Simulation summary

Within MACE-MPA-0 (machine-learned potential), HfZr2Co9 (No. 166) (+2% equibiaxial strain in (0001), other strain components zero) is found to have a total energy per atom referenced to zero strain of 13.05 meV/atom and a mean in-plane normal stress in the tension-positive convention of 7.437 GPa.
Ta3W3Ru2 (Immm) was studied in GGA-PBEsol, where its lowest ω_opt(Γ) (< 0 if imaginary) equals 70.02 cm-1.